Calculated properties

At the rev-vdW-DF2 level, O3 adsorbed on Ru(10-15) precovered with 1.8 acac per nm² (1.69 nm² cell, acac: acetylacetonate) (remark: this method missed its lab check on clean surfaces; the program warned about an electronic state; includes a transfer of charge that depends on the cell, and is probably overstated; an adsorbed state may be short-lived; only a state on top of the layer, and a chemisorbed one may have been missed; it may split as it lands) shows an adsorption energy (negative if bound) of -0.74 eV.